First-principles data

| Formula | Space group | System | Functional | Remark | Result |
|---|---|---|---|---|---|
| hydroxylated (0001) surface of α-Al2O3 with a bridging OH density of 15.3 nm⁻² | - | C atom (in a molecule with no bond to the surface; bonded to 2 H, N and C; one of 4 alike) of intact adsorbed SiH2(NEt2)2, adsorbed at an areal density of 0.73/nm² | HSE06 ΔSCF on r²SCAN+rVV10 geometries | its lab check passed, but had no case like this | core-level C 1s binding energy (from the vacuum level of the adsorbate-free surface, calibrated to one measured line) 290.11 eV |
| O vacancy with added H and OH near the interface of HfO2/SiO2 on Si(001) | - | a-SiO2 region, 0.1 Å from interface 1 (top face of Si(001) facing SiO2) | r2SCAN | one site in one model; this method missed its lab check | Si-H bond length (charge state 0) 1.497 Å; harmonic Si-H stretch wavenumber (charge state 0) 2101 cm-1; anharmonic Si-H stretch wavenumber (charge state 0) 2017 cm-1; harmonic Si-D stretch wavenumber (charge state 0) 1512 cm-1; anharmonic Si-D stretch wavenumber (charge state 0) 1468 cm-1 |
| Cu | Fm-3m | adsorbed atomic I on the (111) surface, unreconstructed, with the B step (close-packed, with a triangular microfacet), on the vicinal (332) surface with terraces 11.7 Å wide, one I per 7.6 Å of step, with I in the terrace's middle, in an fcc hollow, bonded to 3 Cu of the terrace | PBEsol | not checked against measurements | energy relative to its best terrace site 0.01 eV |
| cubic rocksalt (B1) AlN with indium and gadolinium substituting 4.17% and 4.17% of the cations, respectively | - | relaxed lattice parameters and positions (zero stress), one Al44In2Gd2N48 SQS, no configurational averaging | r²SCAN+rVV10 | - | mean Bader charge of Al 2.54 e; mean Bader charge of Gd 1.88 e; mean Bader charge of In 1.73 e; mean Bader charge of N -2.47 e |
| CF2 on an isolated monolayer of MoSe2 | - | adsorbed as the whole molecule, 0.66 per square nanometre | r²SCAN+rVV10 | - | shortest nonbonded distance from adsorbate C to surface Se 3.02 Å; largest change in C-F bond length on adsorption 0.004 Å |
| gas-phase dissociative ionization e⁻ + Ge(hmds)(OH) → Ge(hmds) + OH⁺ + 2 e⁻ | - | hmds: bis(trimethylsilyl)amido | PBE0-D3(BJ)//ωB97X-D3(BJ) | not checked against measurements | thermochemical threshold energy at 0 K 17.18 eV |
| α-cristobalite SiO2(101) with a single-silanol density of 4.9 nm⁻² | - | band of the umbrella of CH3 bonded to Al (4 modes per cell) at the reacting site after the step O-SiMe3* + Al2Me6 → O-Al2Me5* + SiMe4 (earlier: SiMe3(NMe2) binds at O-H and loses NMe2 as HNMe2), cell area 1.6 nm² | r²SCAN+rVV10 | such values missed their lab check in r2SCAN+rVV10; the product may have lower forms | harmonic wavenumber (intensity-weighted mean) 1199 cm-1; harmonic wavenumber with D in place of H 946 cm-1 |
| monoclinic HfO2 | - | Y_{Hf}-Sn_{Hf} complex, charge 0, spin 1/2, about C1 symmetry, nucleus: Sn with 6 O at 2.00 to 2.13 Å, part of the defect, 2.71 Å from the atom with the most spin | HSE06 | the isotropic part lacks core polarization | isotropic ¹¹⁹Sn hyperfine coupling a 98.8 MHz; axial ¹¹⁹Sn hyperfine coupling b (A∥ = a + 2b) 6.04 MHz |
| In-Ga-Zn oxide (amorphous, 3:2:1 metal atomic ratio) | - | nearest metal to an H on metal at an O vacancy holding one H (charge +1) | HSE06 ΔSCF on r²SCAN geometries | not checked against measurements; a learned potential made the glass; without the cell's charged background, about 0.2 eV higher per unit of positive charge; some sites include a lasting rearrangement of the glass | core-level In 3d binding-energy shift (relative to its element's mean in the defect-free film, lowest of 10 sites where that is In) -0.25 eV; core-level In 3d binding-energy shift (relative to its element's mean in the defect-free film, highest of 10 sites where that is In) 0.85 eV; core-level In 3d binding-energy shift (relative to its element's mean in the defect-free film, mean over the 4 sites where it's bonded to 4 O and 1 H) 0.23 eV; core-level In 3d binding-energy shift (relative to its element's mean in the defect-free film, mean over the 6 sites where it's bonded to 5 O and 1 H) -0.01 eV |
| Ru substituting for Co at the Σ3 (112)[1-10] symmetric tilt grain boundary in fluorite CoSi2 | - | substituting for Co 3.2 Å from the boundary plane, one solute atom per 1.04 nm² | r2SCAN | not checked against measurements | segregation energy from a substitutional site in bulk CoSi2 (negative if bound) -0.06 eV |
| (001) surface of SnF4 | - | ligand transfer F* + BCl3 → Cl* + BFCl2, which hands Cl to a top Sn atom (originally bonded to 6 F; already with 2 Cl in place of as many F), 1.65 nm² surface cell | RPBE//r²SCAN+rVV10 | not checked against measurements; a state may be metastable | reaction energy (from the separated reactants to the separated products, in the surface's lowest form found) -0.36 eV |
| Pt2Si | #139 | free-standing 1.29 nm thick (001) film, 9-layer slab, Si-terminated on both sides | PBEsol on rescaled r²SCAN geometries | this method missed its lab check on elements' work functions | work function 4.90 eV |
| In-Ga-Zn oxide (amorphous, 1:1:4 metal atomic ratio) | - | O atom (of a hydroxyl; neighbours Zn at 2.03 Å (which has 4 O), Zn at 2.04 Å (4 O), Zn at 2.14 Å (4 O); H at 0.985 Å; 0.98 Å from the defect) at interstitial H (charge -1; as a hydroxyl; nearest metals Zn at 2.5 Å, Zn at 2.5 Å, Zn at 2.5 Å, Zn at 2.8 Å and Ga at 3.2 Å) | LAK on r²SCAN geometries | such values missed their lab check; a learned potential made the glass; it may ionize in a larger cell; metals trap two of the electrons, and in HSE06 such forms are almost never as stable as charge +1 | quadrupole coupling C_Q of ¹⁷O -5.26 MHz; field-gradient asymmetry η 0.23 |
| aqueous-phase reaction between HOCl and SiH(OH)3 forming HCl and Si(OH)4 | - | undissociated solutes at 1 mol L⁻¹ in pure water, no explicit solvent molecules | LC-ωPBE-D3(BJ)/SMD//B3LYP-D4 | checked against only a few measurements | Gibbs energy of reaction at 25 °C -365.9 kJ/mol |
| VN | #187 | vacancy-mediated migration of Mn, replacing vanadium, with a vanadium-site vacancy as its partner | optB86b-vdW on r²SCAN geometries | not checked against measurements; activation energies built on it missed their lab check | migration barrier (within the (001) plane) 2.34 eV; upper bound on the migration barrier (in all three dimensions) 2.60 eV; top of the highest hop in which the guest moves (above the lowest guest-vacancy pair) 2.11 eV |
| InGaZnO4 in the R3m structure with 11.1% Y occupancy of the Ga positions (dopant density 1.4×10²¹ cm⁻³) | - | ordered uncharged dopants in a crystal with separate gallium and zinc layers, r2SCAN-optimized lattice of the undoped material, spin-orbit effects ignored | LAK on r²SCAN geometries | not checked against measurements | number of free carriers per dopant in the host's bands 0.00 |
| Re_3 on clean GaN(10-10) | - | lowest-energy isomer identified, without surface reaction | rev-vdW-DF2 | the same calculation in r2SCAN+rVV10 missed its lab check | energy per atom relative to the bulk metal 3.13 eV; binding energy per atom against free atoms (positive if bound) 4.96 eV |
| gallium zinc oxide (amorphous, 1 Ga per 2 Zn) | - | Ga atom (bonded to 5 O at 1.84 to 2.12 Å), defect-free quenched configuration #4 | r²SCAN with semicore states | such values missed their lab check; a learned potential made the glass | quadrupole coupling C_Q of ⁷¹Ga -11.9 MHz |
| ZrO2(-111) (monoclinic, hydroxylated, 4.5 bridging OH/nm²) | - | gain peak (mostly the O-H stretch of OH bonded to two Zr) in the infrared difference spectrum (after less before, reacting groups only, field normal to the surface, 20 cm-1 line width) of the step O-H* + HfCl4 → O-HfCl3* + HCl, cell area 1.3 nm² | r²SCAN+rVV10 | not checked against measurements; the product may have lower forms | infrared intensity gained (per cell, as that of one line of the same height) 22 km/mol |
| an O vacancy with added 2 F near the interface of monoclinic HfO2(001) on amorphous SiO2 | - | 5.9 Å into the monoclinic HfO2 from interface 1 | HSE06 | one site in one model; its depth differs with its charge; not checked against measurements | binding energy (positive if bound) relative to 2 separate atoms of interstitial F 3.4 Å into the monoclinic HfO2 (Fermi level at the VBM of monoclinic HfO2) 7.75 eV; binding energy (positive if bound) relative to 2 separate atoms of interstitial F 3.4 Å into the monoclinic HfO2 (Fermi level at mid-gap of monoclinic HfO2) 5.08 eV; binding energy (positive if bound) relative to 2 separate atoms of interstitial F 3.4 Å into the monoclinic HfO2 (Fermi level at the CBM of monoclinic HfO2) 1.07 eV |
| β-Ga2O3 | C2/m | Br on O's site, charge +1, on the O site with 3 Ga at 1.84 to 1.94 Å, atom: O with 4 Ga at 1.89 to 2.08 Å, 3.0 Å from the defect | r²SCAN ΔSCF | such values missed their lab check | core-level O 1s binding-energy shift (relative to the same site in the perfect crystal) 0.50 eV; core-level O 1s binding-energy shift (relative to the mean over O's sites in the perfect crystal) 0.60 eV; initial-state part of the O 1s shift (relative to the same site in the perfect crystal) 0.61 eV; final-state (screening) part of the O 1s shift (relative to the same site in the perfect crystal) -0.11 eV |
| γ-InSe in space group R3m with As on 2% of its Se sites, N(As) = 3.4×10²⁰ cm⁻³ | - | layered bulk, q = 0 dopants in a periodic supercell, site adjacent to 3 In on the −z side of its layer, cell fixed at the host r2SCAN+rVV10 lattice, dopant site 3m, spin-orbit coupling not included | LAK on r²SCAN+rVV10 geometries | not checked against measurements; another form is close in energy, and other methods may prefer it | spectral weight kept by the unfolded band (at the Fermi surface) 68 %; share of the band on As (at the Fermi surface) 12 %; share of the band on the replaced atom before doping (at the Fermi surface) 1.4 % |
| ordered ZnSe0.25S0.75 | #215 | point defect Ni_{i}, ordered alloy | DD-RSH-CAM | - | distance from the Ni atom to its nearest neighbour, S (charge +2) 2.57 Å; distance from the Ni atom to its nearest neighbour, S (charge +1) 2.35 Å |
| additional F atom in a-Ta75Si25 | - | no ZPVE, mean of per-cell values | RPBE on rescaled r²SCAN geometries | not checked against measurements; for H in metallic glasses such barriers are mostly above the measured ones; a learned potential made the glass | activation energy of permeation (per atom, from F2 gas) -0.34 eV |
| amorphous In-Ga oxide (In:Ga = 2:1) | - | Ga atom (with a share of the trapped electrons; neighbours O at 1.93, 1.93, 2.01 and 2.05 Å; nearest metal In at 2.86 Å; 1.86 Å from the defect) at an O vacancy (charge 0; the missing O was bonded to 1 In and 2 Ga; nearest metals In at 1.5 Å, Ga at 1.9 Å, In at 3.2 Å, Ga at 3.2 Å and Ga at 3.4 Å) | HSE06 ΔSCF on r²SCAN geometries | not checked against measurements; a learned potential made the glass; includes a lasting rearrangement of the glass | core-level Ga 2p binding-energy shift (relative to its element's mean in the defect-free film) -0.44 eV |
| 4H-SiC | #186 | H_{i}-Ga_{Si} complex, k configuration on the Si sublattice, M(q = -1) = 1 μ_B, M(q = -2) = 0 μ_B | HSE06 | one charge is never the lowest (negative U); the pair isn't bound at some charges; such values missed their lab check | relaxation energy (charge -1, from the geometry of charge -2) 0.67 eV; Huang Rhys factor (charge -1, from the geometry of charge -2) 9.9; effective phonon energy (charge -1, along the -1/-2 configuration coordinate) 64 meV; relaxation energy (charge -2, from the geometry of charge -1) 0.79 eV; Huang Rhys factor (charge -2, from the geometry of charge -1) 10; effective phonon energy (charge -2, along the -1/-2 configuration coordinate) 74 meV |
| gaseous SnCl(NMe2)2 | - | name: chlorobis(dimethylamido)tin | G0W0@ωB97X-D3(BJ)//ωB97X-D3(BJ) | not checked against measurements | binding energy of occupied level 1 (counted from the highest, with levels of like energy grouped) 7.8 eV; binding energy of occupied level 2 (counted from the highest, with levels of like energy grouped) 8.0 eV; binding energy of occupied level 3 (counted from the highest, with levels of like energy grouped) 8.8 eV; binding energy of occupied level 4 (counted from the highest, with levels of like energy grouped) 8.9 eV; binding energy of occupied level 5 (counted from the highest, with levels of like energy grouped) 9.7 eV; binding energy of occupied level 6 (counted from the highest, with levels of like energy grouped) 10.9 eV |
| Ru(0001)/a-SiO2/Ru(0001) (+1.1 O/nm²) | - | O atom (bonded to 1 Si at 1.61 Å and 1 Ru at 2.04 Å with an angle of 146°; 2.1 Å from the defect's centre; 2.0 Å into the amorphous SiO2 from the electrode's outer plane) at an O vacancy (3.8 Å into the amorphous SiO2 from the electrode's outer plane) in a stack | PBEsol ΔSCF on r²SCAN geometries | atoms' shifts narrowly missed their lab check; one small model of the interface | core-level O 1s binding-energy shift (relative to the same atom without the defect) -0.71 eV; initial-state part of the O 1s shift (relative to the same atom without the defect) -0.65 eV; final-state (screening) part of the O 1s shift (relative to the same atom without the defect) -0.06 eV |
| gas-phase dissociation Hf(allyl)(NMe2)3⁺ → Hf(NMe2)3 + allyl⁺ | - | - | ωB97M-V//ωB97X-D3(BJ) | not checked against measurements | dissociation energy at 0 K 4.39 eV |
| non-crystalline Na2Si2O5 | - | reaction Na-O + HF → Na-F + H-O of one molecule with one Na-O bond, on average for 3 bonds taken as representative | r²SCAN on r²SCAN+rVV10 geometries | the same calculation in r2SCAN+rVV10 missed its lab check on reaction energies; a learned potential made the glass; the search is unsure in glasses with a metal; many such bonds gave no path; at some sites the attacked bond doesn't fully break | reaction energy (from the free gas and the empty glass, negative if favourable) -0.82 eV |
| InP | #216 | recoiling P atom, PKA bonded to 4 In, 144-atom supercell, T = 0 K, recoil about 3° off [-1-1-1] and 3° from the direction to a bonded neighbor, impact parameter 0.1 Å with the In atom 2.5 Å ahead, single trajectory at a PKA energy of 17.2 eV | r²SCAN molecular dynamics | may be off, as a trajectory didn't conserve energy well | potential energy over the perfect crystal's (at 4.39 fs) 1.59 eV; potential energy over the perfect crystal's (at 5.53 fs) 2.79 eV; potential energy over the perfect crystal's (at 7.99 fs) 6.91 eV; potential energy over the perfect crystal's (at 12.92 fs) 14.38 eV; potential energy over the perfect crystal's (at 18.62 fs) 5.25 eV; potential energy over the perfect crystal's (at 26.02 fs) 0.82 eV |
| In-Ga-Zn oxide (amorphous, 1:3:2 metal atomic ratio) | - | O atom (bonded to 2 Ga and 1 Zn at 1.83 to 2.01 Å), defect-free quenched configuration #6 | r²SCAN with semicore states | such values missed their lab check; a learned potential made the glass | quadrupole coupling C_Q of ¹⁷O -3.75 MHz |